First-principles data

| Compound | Symmetry | Case | Functional | Remark | Result |
|---|---|---|---|---|---|
| clean Si(001)-2×1 | - | band of the rock of GeH2 bonded to two Ge (mixed with the wag of H bonded to Ge and Si; one mode per cell) at the reacting site after the step Ge2H6(g) → Ge2H5* + H* (at the two atoms of one dimer (bare Ge and bare Ge)), 2.4 nm² cell | PBEsol | not checked against measurements; the product may have lower forms; rough, from few k-points | infrared intensity (per cell, summed over both in-plane directions) 3.5 km/mol |
| wurtzite gallium nitride | - | complex formed by substitutional Mg on the Ga site and substitutional Li on the Ga site (MgGa–LiGa), charge -1, spin 1, about Cs symmetry, nucleus: Ga with 4 N at 1.90 to 1.96 Å, 3.93 Å from the atom with the most spin, mean of 2 alike | PBEsol on HSE06 geometries | the isotropic part lacks core polarization | isotropic ⁶⁹Ga hyperfine coupling a -34.4 MHz; axial ⁶⁹Ga hyperfine coupling b (A∥ = a + 2b) 1.15 MHz |
| tetragonal (P4mm) PbTiO<sub>3</sub>(001) sandwiched between short-circuited Al(001) electrodes | - | 16 cation planes thick, ending in TiO2 below and PbO above, fcc Al strained to fit the film, abrupt single-domain model, at the top electrode | spin-polarized r2SCAN+rVV10 on geometries relaxed without spin | the same calculation in r2SCAN+rVV10 missed its lab check; carriers spilled into the film in r2SCAN+rVV10, so barriers and fields reflect a pinned band edge, not the interface; an electrode reconstructed; sensitive to the k-mesh; includes any change in the interface's bonding | change in the electron barrier on polarization switching (pointing away from the electrode minus toward it) -0.08 eV |
| wurtzite aluminum nitride | No. 186 | complex formed by substitutional Zn on the Al site and substitutional Be on the Al site (ZnAl–BeAl), charge +1, spin 3/2, about Cs symmetry, nucleus: Zn with 4 N at 1.91 to 2.17 Å, part of the defect, 5.13 Å from the atom with the most spin | PBEsol on HSE06 geometries | a lower, rearranged state exists; a state with opposed spins is lower; the ground state is unsure; not a gapped ground state in this method; the isotropic part lacks core polarization | isotropic ⁶⁷Zn hyperfine coupling a -15.6 MHz; axial ⁶⁷Zn hyperfine coupling b (A∥ = a + 2b) -1.08 MHz |
| bare monoclinic HfO2(001) | - | Cl atom (bonded to Si, and to 2 Hf of the surface; one of 2 alike) of intact adsorbed SiCl4, coverage 0.95 per nm² | r2SCAN+rVV10 | the surface is metastable, as it has a lower form; at best metastable, as a reacted form is lower | bond length Cl-Si 2.20 Å; shortest bond length Cl-Hf (to the surface) 2.61 Å; longest bond length Cl-Hf (to the surface) 3.13 Å; height above the adsorbate-free surface's top heavy atom 1.3 Å |
| amorphous In-Ga-Zn oxide (In:Ga:Zn = 3:2:1) | - | Ga atom (bonded to 4 O and 1 H; to 5 O without the defect; 1.74 Å from the defect) at an O vacancy holding one H (charge -1; as H on metal; the missing O was bonded to 1 In, 1 Ga and 1 Zn; nearest metals In at 1.9 Å, Ga at 2.0 Å, Zn at 2.4 Å, In at 2.5 Å and Ga at 3.0 Å) | r²SCAN | such values missed their lab check; a learned potential made the glass; it may ionize in a larger cell; metals trap two of the electrons, and in HSE06 such forms are almost never as stable as charge +1; includes a lasting rearrangement of the glass | quadrupole coupling C_Q of ⁷¹Ga -13.3 MHz; field-gradient asymmetry η 0.79 |
| α-cristobalite SiO<sub>2</sub>(101) surface with 4.9 single silanol groups per nm² | - | C atom (in C4H11N2Sb; bonded to 3 H and N; C-N 1.47 Å; one of 2 alike) of the adsorbed product of the step O-Sb(NMe2)2* + H → O-Sb(NMe2)(NMeCH2)* + H2 (earlier: Sb(NMe2)3 binds at O-H and loses NMe2 as HNMe2), 0.61 nm⁻² coverage | HSE06 ΔSCF on r2SCAN+rVV10 geometries | its lab check passed, but had no case like this; the product may have lower forms; less sure, as electrons probably drifted into a level that the hole pulls down | core-level C 1s binding energy (from the vacuum level of the adsorbate-free surface, calibrated to one measured line) 291.25 eV |
| the gas-phase protolysis PtH(CH3)(CO)2 + H2 → PtH2(CO)2 + CH4 | - | - | ωB97X-D3(BJ) | - | Pt-C distance (reacting bond in the first reactant) 2.09 Å; Pt-C Mayer bond order (reacting bond in the first reactant) 0.86; Hirshfeld charge on the Pt in the first reactant 0.19 e; H-H distance (reacting bond in the second reactant) 0.76 Å; H-H Mayer bond order (reacting bond in the second reactant) 1.00 |
| theta-Al2O3 | C2/m | F on O's site next to Hf on Al's site, charge -1, spin 1/2, on the O site with 3 Al at a mean 1.83 Å and the Al site with 6 O at a mean 1.93 Å, about C1 symmetry, nucleus: Al with 5 O at 1.85 to 2.03 Å, 2.86 Å from the atom with the most spin | r2SCAN on HSE06 geometries | - | quadrupole coupling eQVzz/h of ²⁷Al -4.42 MHz; net spin on the atom (in its Voronoi cell) 0.159 electrons |
| atomic O on the Si/Ti-terminated C54-TiSi2(131) surface | - | axes a < b < c, the most weakly bound atom of an adsorbed layer of 5.4 O atoms/nm² (4 per cell), with the others left on the surface, most stable site | rev-vdW-DF2 | - | height of O above the clean surface's top atoms 1.22 Å; distance from O to the nearest Si 1.67 Å; distance from O to the nearest Ti 1.89 Å; distance from O to the nearest other O of the layer 2.83 Å; Bader charge of O -1.34 e |
| reaction Rh(acac)3(g) + 69/4 O2(g) → Rh(s) + 15 CO2(g) + 21/2 H2O(g) | - | acac: acetylacetonate | RPBE//rev-vdW-DF2 | this method missed its lab check, putting depositions too far uphill | electronic reaction energy -70.82 eV; reaction free energy with each gas at 1 bar (200 °C) -75.26 eV; reaction free energy with each gas at 1 bar (300 °C) -76.22 eV; reaction free energy with each gas at 1 bar (400 °C) -77.19 eV |
| reaction Ru(dmbd)(CO)3(g) + Al(CH3)3(g) → RuAl(s) + 9/4 CHCCCH(g) + 3 CO(g) + 29/4 H2(g) | - | dmbd: 2,3-dimethylbutadiene | ωB97M(2) with measured sublimation enthalpies and rev-vdW-DF2's formation energy of the solid | the same calculation in ωB97M-V missed its lab check | reaction enthalpy at 298 K 12.38 eV |